Computed values

When NaBr3 (sodium bromide) [P-1] is calculated with PET-OMAD-S (machine-learned potential), the bulk modulus is 7 GPa.